DFT (r2SCAN) predicts that a Zn atom (bonded to 4 O; 3.38 Å from the defect) at an O vacancy holding two H (charge +2; as one H on metal and a hydroxyl; the missing O was bonded to 2 In and 1 Zn; nearest metals In at 2.1 Å, In at 2.1 Å, Zn at 2.6 Å, Zn at 3.6 Å and Zn at 3.6 Å) in amorphous InGaZnO4 of low density (5.53 g/cm³) (remark: such values missed their lab check; a learned potential made the glass) has a C_Q(⁶⁷Zn) of -20.6 MHz and a quadrupolar asymmetry parameter ηQ of 0.36.